Simulation summary

We ran r²SCAN on PdPtSn (No. 194) and found that its real part of the dielectric function at 633 nm is -4.9 and its ε″(633 nm) is 13.